First-principles data

HfRuCoAl (F-43m) by DFT-HSE06 (remark: without LO-TO splitting) => highest Γ-point phonon frequency 297 1/cm